Calculated properties

Within HSE06-D3(BJ)//r2SCAN+rVV10, the etch step (*Ge)GeH3 + H(g) → *Ge• + GeH4(g) (H• breaking the last Ge-Ge back bond; once the site has reacted with 2 H2) on Ge(100)-(2×1), with one H on each dimer atom (1.28 nm² cell) (remark: its k-points omit Γ, so the gap may be too wide) is found to have a computed initial thin-slab band gap including surface states of 1.86 eV, a vacuum-referenced highest occupied eigenvalue of the slab prior to the step of -5.15 eV and a slab LUMO energy vs. vacuum before the reaction step of -3.30 eV.
Within r2SCAN+rVV10, the band of the rock of CH3 bonded to Si (mixed with the antisymmetric Si-C stretch of CH3 bonded to Si; the 3rd highest in wavenumber of 3 such; 3 modes per cell) at the reacting site after the step SiMe3Cl → SiMe3* + Cl* on clean silicon (100) surface with p(2×2) dimer buckling (1.2 nm² supercell) (remark: the product may have lower forms) is found to have an intensity-weighted ⟨ν̃_harm⟩ of 695 cm-1 and a harmonic frequency with H replaced by D of 545 cm-1.
An In atom (bonded to 5 O; 3.52 Å from the defect) at an O vacancy holding two H (charge +2; as one H on metal and a hydroxyl; the missing O was bonded to 2 Ga and 1 Zn; nearest metals Ga at 1.8 Å, Zn at 2.0 Å, Ga at 2.7 Å, Zn at 3.1 Å and Zn at 3.6 Å) in reduced-density amorphous InGaZnO$_4$ (ρ = 5.24 g cm⁻³) was studied in HSE06 on r2SCAN geometries (remark: such values missed their lab check, which had only other elements; a learned potential made the glass), where its ¹¹⁵In nuclear quadrupole coupling constant (C_Q) equals 170 MHz.
Within r2SCAN+rVV10 on rev-vdW-DF2 geometries, an ordered monolayer of the sulfonic acid C18H38O3S (R-SO3H → RSO3* + H*, R = octadecyl, H* on a surface anion) on TiO$_2$(101) (anatase, clean surface) (surface density 2.58 molecules per nm², 1 in each cell) (remark: not checked against measurements) is found to have a monolayer formation energy per molecule from the uncoated substrate and the vapor (negative values favorable) of -3.58 eV.
A substitutional Be impurity at the C site (Be$_{C}$) in 4H-SiC (k configuration on the C sublattice, M(q = 0) = 2 μ_B, M(q = -1) = 1 μ_B) was studied in HSE06 hybrid DFT (remark: the same atoms are lower as another defect; the spin is unsure; such values missed their lab check), where its emission FWHM at 0 K for hole capture in charge state -1 equals 0.39 eV.
The reaction NH2* + CF3COOH → O2CCF3* + NH3 on amorphous Si3N4 with 4.3 NH2 and 4.3 NH per nm² (1.16 nm² cell) was studied in r2SCAN+rVV10 (remark: this method missed its lab check on barriers; its edge-sharing tetrahedra may be unusually reactive; one patch of a glass that a learned potential made; the slab has a lower form), where its E$_a$ from the adsorbed state equals 0.60 eV, its apparent activation energy relative to the separated reactants equals -0.36 eV and its largest barrier from a minimum on the path itself equals 0.84 eV.
Interstitial H in CuAl2 (space group I4/mcm) (most stable site, H taken from H2 gas) was studied in RPBE on rescaled r2SCAN geometries (remark: not checked against measurements), where its solution energy without ZPE correction equals 0.46 eV and its ΔE$_{sol}$ (with r2SCAN ZPE correction) equals 0.51 eV.
SiO$_2$ (space group P3$_1$21) (low-quartz structure, uniaxial strain ⊥ (10$\bar{1}$0), laterally clamped) was studied in r2SCAN meta-GGA, where its true stress at 1.2% tensile strain equals 0.93 GPa, its true stress at 3% tensile strain equals 2.39 GPa, its true stress at 6% tensile strain equals 5.31 GPa, its true stress at 7.5% tensile strain equals 7.48 GPa, its true stress at 9% tensile strain equals 10.1 GPa and its true stress at 12% tensile strain equals 15.8 GPa.
Within LAK on r2SCAN geometries, an In atom (neighbours O at 2.09, 2.14, 2.16, 2.19 and 2.25 Å; nearest metal In at 3.24 Å; 4.52 Å from the defect) at an O vacancy (charge +1; the missing O was bonded to 1 In and 3 Zn; nearest metals In at 2.1 Å, Zn at 2.2 Å, Zn at 2.5 Å, Zn at 2.7 Å and Zn at 3.3 Å) in amorphous InGaZnO_x (In/Ga/Zn molar ratio 3/1/1) (remark: a learned potential made the glass; it may ionize in a larger cell; this form is never the stable one in HSE06) is found to have a s-projected atomic spin population (PAW sphere) of 0.005 electrons, an atomic p spin population (PAW sphere) of 0.000 electrons and a d spin density integrated over the atom's PAW sphere of 0.000 electrons.
An In atom (bonded to 4 O; 3.89 Å from the defect) at interstitial H (charge -1; as a hydroxyl; nearest metals Zn at 2.5 Å, Ga at 2.6 Å, Zn at 2.6 Å, Zn at 2.6 Å and In at 2.7 Å) in amorphous In-Ga-Zn oxide (In:Ga:Zn = 3:1:2) was studied in HSE06 on r2SCAN geometries (remark: such values missed their lab check, which had only other elements; a learned potential made the glass; it may ionize in a larger cell; metals trap two of the electrons, and in HSE06 such forms are almost never as stable as charge +1; includes a lasting rearrangement of the glass; the sign means little, as η is near 1), where its ¹¹⁵In nuclear quadrupole coupling constant (C_Q) equals 299 MHz.
Within r2SCAN (VASP), Al on Ga's site at the coherent twin boundary on (111) in GaAs (space group F-43m) (a rotation twin, charge 0, relative to its site in the bulk) (remark: not checked against measurements) is found to have a relative defect energy ΔE at a hexagonal (h) site 1.2 Å from the fault mid-plane towards the anion-polar face of -0.002 eV, an E$_{seg}$ (cubic stacking, 2.0 Å from the fault midplane toward the cation face) of -0.009 eV, a relative energy of the site in a cubic-stacked layer 4.5 Å from the fault centre towards the anion-terminated face of -0.002 eV and an E$_{seg}$ (cubic stacking, 5.3 Å from the fault midplane toward the cation face) of 0.000 eV.
D0a TiCu$_3$ (r2SCAN-relaxed structure, a < c < b) was studied in DFT (PBEsol), where its specific Sharvin conductance, (111) plane equals 0.618 ×10¹⁵ S/m².
The reaction PH2(tBu) → PH(tBu)* + H* (PH2(tBu) = (tert-butyl)phosphine) on amorphous Al2O3 with 7.2 OH per nm² (1.11 nm² cell, gas at 10 Pa) was studied in transition-state theory on r2SCAN+rVV10 (remark: this method missed its lab check on sticking probabilities; one patch of a glass that a learned potential made; the slab has a lower form; with estimated vibrations), where its log10 of the attempt frequency for reaction from the adsorbed state in s⁻¹ at 250 °C equals 13.1 and its log10(k/s⁻¹) from the adsorbed state at 250 °C equals -10.7.
the reaction TiCpNCl* → TiCpCl* + N* on N/Ti-terminated TiN(100) was studied in r2SCAN+rVV10//rev-vdW-DF2 (remark: this method puts whole depositions too far uphill), where its reaction energy for separately adsorbed reactants and products equals 2.51 eV.
An In atom (neighbours O at 2.06, 2.16, 2.16, 2.20 and 2.21 Å; nearest metal Zn at 2.99 Å; 4.58 Å from the defect) at an O vacancy (charge +1; the missing O was bonded to 2 In and 2 Zn; nearest metals Zn at 2.0 Å, In at 2.0 Å, In at 2.4 Å, Zn at 2.8 Å and In at 3.4 Å) in amorphous InGaZnO_x (In/Ga/Zn molar ratio 2/1/3) was studied in r2SCAN meta-GGA (remark: not checked against measurements; a learned potential made the glass; it may ionize in a larger cell; this method's Ga and In couplings were 30 to 70% too small in two measured radicals; the isotropic part lacks core polarization; this form is never the stable one in HSE06), where its isotropic hyperfine interaction with the indium-115 nucleus equals 81.7 MHz, its ¹¹⁵In hyperfine interaction along the principal axis of weakest coupling equals 80.7 MHz, its principal ¹¹⁵In hyperfine coupling constant of intermediate magnitude equals 81.1 MHz and its largest-magnitude principal value of the ¹¹⁵In hyperfine tensor equals 83.2 MHz.
Within PBEsol on r2SCAN+rVV10 geometries, rutile TiO2 with 1 Al for Ti and 1 Cl for O in 16 formula units (lowest arrangement found, stress-free, space group Cm, the ideal rutile cell's axes a ≤ b) (remark: not checked against measurements; the rutile cell can't hold a distortion that may lower it) is found to have an avg. O Born effective charge (BEC, aa component) of -2.85 e, an average Born effective charge of O along the b axis of -2.85 e, a mean O Born charge Z* parallel to the c axis of -3.58 e, an avg. Cl Born effective charge (BEC, aa component) of -1.19 e, an average Born effective charge of Cl along the b axis of -1.19 e and a mean Cl Born charge Z* parallel to the c axis of -1.47 e.
Within RPBE, a single Mg adatom on bare cubic TaN(100), distorted (unreacted with the surface) (remark: the same calculation in r2SCAN+rVV10 missed its lab check; a soft, vacancy-free slab, unlike the real crystal) is found to have a binding energy relative to the free atom (positive = bound) of 0.68 eV.
Within B2GP-PLYP-D3(BJ)//ωB97X-D3(BJ), the gas-phase ion-pair formation e⁻ + Ru(NMe2)3 → Ru(NMe2)2⁺ + NMe2⁻ + e⁻ (remark: not checked against measurements; spin-contaminated) is found to have a 0 K thermochemical limit for the reaction of 8.96 eV.
the aqueous cleavage of the Si-H bond of SiH(SiH3)2-H (a cluster model of silicon) by HF2⁻ (2 further explicit waters, etchant at 1 mol/L, associative path) was studied in LC-ωPBE-D3(BJ)/SMD//B3LYP-D4 (remark: this method missed its lab check), where its Gibbs free energy of the reactant complex relative to the separated reactants at 25 °C equals 29.6 kJ mol⁻¹, its G(TS1) − G(separated reactants) for Si–F formation at 25 °C equals 74.8 kJ mol⁻¹, its Gibbs free energy of the intermediate (adduct) relative to the separated reactants at 25 °C equals 69.8 kJ mol⁻¹, its free energy of the second transition state (Si–H bond breaking and hydrogen transfer) with respect to the isolated reactants at 25 °C equals 82.5 kJ mol⁻¹ and its ΔG$_{PC}$ relative to isolated reactants (T = 25 °C) equals -39.0 kJ mol⁻¹.
A Cl atom (bonded to Si, and to Rh of the surface) of intact adsorbed SiMe3Cl on uncovered (111) face of rhodium (adsorbed at an areal density of 1.01/nm²) was studied in r2SCAN ΔSCF on r2SCAN+rVV10 geometries (remark: its lab check passed, but had no case like this; at best metastable, as a reacted form is lower), where its E$_B$(Cl 2p3/2) (E$_F$ = 0, calibrated to one experimental line) equals 199.62 eV.
Within scalar-relativistic r2SCAN, a free pair of neutral magnesium and zirconium atoms (spin treatment: unrestricted, state: lowest found) is found to have an expectation value of the total spin-squared operator S² at r = 1.1 Å of 6.18, an expectation value of the total spin-squared operator S² at r = 1.2 Å of 6.20, an expectation value of the total spin-squared operator S² at r = 1.3 Å of 6.23, an expectation value of the total spin-squared operator S² at r = 1.4 Å of 6.26, an expectation value of the total spin-squared operator S² at r = 1.5 Å of 6.28 and an expectation value of the total spin-squared operator S² at r = 1.6 Å of 0.00.
Within CCSD(T) with measured sublimation enthalpies, the reaction Ru(CH2CHCHCH2)(PhEt)(g) + 11/3 O3(g) → Ru(s) + PhEt(g) + 4 CO2(g) + 3 H2O(g) (PhEt: ethylbenzene) is found to have a ΔH_298K for the reaction of -31.16 eV.
A substitutional In impurity at the Zn site neighboring a Zn vacancy (In$_{Zn}$–V$_{Zn}$) in wurtzite ZnO (charge 0, spin 1/2, about C1 symmetry, nucleus: Zn with 4 O at 1.94 to 2.00 Å, 2.0 Å from the atom with the most spin) was studied in r2SCAN on HSE06 geometries, where its ⁶⁷Zn quadrupolar coupling constant C$_Q$ equals 13.1 MHz and its ∫(ρ↑ − ρ↓) dV over the atom's Voronoi cell equals 0.011 electrons.
Within DD-RSH-CAM, a substitutional Gd impurity at the Si site (Gd$_{Si}$) in ordered Ge$_{0.25}$Si$_{0.75}$ (space group P$\bar{4}$m2) (ordered alloy, 2g site coordinated by 2 Si and 2 Ge, mean distance 2.38 Å) (remark: a charge may not be stable; this method missed its lab check; 4f levels left out) is found to have a (+1/0) donor level above the valence band of 0.21 eV, a (+1/0) donor level below the conduction band of 0.69 eV, a (0/-1) acceptor level above the valence band of 0.41 eV and a (0/-1) acceptor level below the conduction band of 0.49 eV.
Within PBEsol ΔSCF on r2SCAN+rVV10 geometries, a Si atom (in C3H9Si; bonded to 3 C, and to P of the surface) of the adsorbed product of the step SiMe3(NMe2) → SiMe3* + NMe2* on pristine InP (110) facet (adsorbed at an areal density of 0.68/nm²) (remark: not checked against measurements; the product may have lower forms) is found to have a Si 2p3/2 core-level shift relative to Si bonded to N and 3 C in gas-phase SiMe3(NMe2) of -0.74 eV.
the reaction Ir(cod)Cp(g) + 26 H2O(g) → Ir(s) + 13 CO2(g) + 69/2 H2(g) (cod: 1,5-cyclooctadiene) was studied in r2SCAN+rVV10//rev-vdW-DF2 (remark: this method missed its lab check, putting depositions too far uphill), where its reaction energy (electronic) equals 14.17 eV, its free energy of reaction, ΔG$_r$, at 200 °C and a partial pressure of 1 bar for each gas equals -2.57 eV, its free energy of reaction, ΔG$_r$, at 300 °C and a partial pressure of 1 bar for each gas equals -4.79 eV and its free energy of reaction, ΔG$_r$, at 400 °C and a partial pressure of 1 bar for each gas equals -7.11 eV.
gaseous CoCl(tmeda) (name: chloro(tetramethylethylenediamine)cobalt) was studied in ωB97X-D3(BJ), where its ZPE equals 6.215 eV.
the dipolar dissociation (DD) channel e⁻ + PdI$_2$ → I⁻ + [PdI]⁺ + e⁻ (gas phase) was studied in r2SCAN-D4//ωB97X-D3(BJ) (remark: not checked against measurements; a ground state's spin is unsure), where its 0 K thermochemical limit for the reaction equals 7.47 eV.
Within RPBE, a substitutional Pt impurity at the Al site (Pt$_{Al}$) in B2 RuAl (remark: not checked against measurements) is found to have an Ω$_{rel}$ of 3.5 Å³, a slope of the defect formation energy versus biaxial strain in the (001) plane (tensile positive) of -45 meV/% and a ∂E$_{form}$/∂ε for [100] uniaxial loading with free lateral relaxation, tensile strain positive of -15 meV/%.
TiO$_2$:Al (rutile, 2 Al_Ti + 1 V_O in 8 f.u.) (lowest-energy configuration found, (101) film epitaxially strained to RuO$_2$, space group P1, ideal rutile axes, single domain at 0 K and constant strain) was studied in r2SCAN+rVV10 with PBEsol's Born charges and ε∞ (remark: this method missed its lab check; undoped rutile TiO2 comes out much too soft), where its mean static dielectric constant ε$_0$ equals 42.6, its static out-of-plane permittivity equals 59.3, its ε$_s$ along a equals 31.1, its static dielectric constant along b equals 29.6 and its total (ionic + electronic) dielectric constant in the c direction equals 67.0.
an O vacancy holding one H in amorphous In-Ga-Zn oxide (In:Ga:Zn = 1:3:6) (charge 0, with H bonded to Zn at 1.63 Å, Zn at 1.69 Å, and 2.59 Å from the nearest O) was studied in r2SCAN meta-GGA (remark: a learned potential made the glass), where its Bader charge on H equals -0.42 e.
Within LAK on r2SCAN geometries, an O atom (bonded to 1 In and 2 Ga; 4.00 Å from the defect) at an O vacancy holding one H (charge -1; as H on metal; the missing O was bonded to 4 Ga; nearest metals Ga at 1.7 Å, Ga at 2.0 Å, Ga at 2.2 Å, Ga at 2.2 Å and Ga at 3.3 Å) in a-InGaO (In:Ga = 1:2) (remark: such values missed their lab check; a learned potential made the glass; it may ionize in a larger cell; metals trap two of the electrons, and in HSE06 such forms are almost never as stable as charge +1) is found to have a nuclear quadrupole coupling constant C_Q of ¹⁷O of 4.05 MHz.